Calculated properties

cubic AlAs (aluminum arsenide) (F4̄3m, cubic), in tension along [111], other stresses relaxed by r²SCAN -> strain energy (at 1% tensile strain) 1.0 meV/atom, strain energy (at 2.5% tensile strain) 6.1 meV/atom, strain energy (at 5% tensile strain) 23.9 meV/atom, strain energy (at 7.5% tensile strain) 52.3 meV/atom, strain energy (at 10% tensile strain) 89.7 meV/atom, strain energy (at 12.5% tensile strain) 134.3 meV/atom
m-ZrO₂(1̄11), initially bare, θ(HBr) = 3.0 nm⁻², 1.33 nm² cell by HSE06//r2SCAN+rVV10 (remark: a rebuilt layer, which a real surface needn't reach) -> highest occupied level of the slab (relative to vacuum) -7.59 eV, lowest unoccupied level of the slab (relative to vacuum) -2.90 eV